At the r2SCAN+D3(BJ)-ATM level, the point defect Na_Sn⁰ (6-fold site) in KNaSn₂Cl₆ in R3 (simulation box of 30 atoms) shows a calculated largest eigenvalue gap in the neighborhood of the Fermi level of 2.466 eV and a calculated energy of the lowest unoccupied state relative to the highest occupied state of 0.340 eV.
At the HSE06 level, a neutral Ga vacancy (next to 4 Sb) in In2Ga3As3Sb2 in I-4m2 (30-atom cell) shows a calculated largest eigenvalue gap in the neighborhood of the Fermi level of 0.255 eV and a calculated energy of the lowest unoccupied state relative to the highest occupied state of 0.000 eV.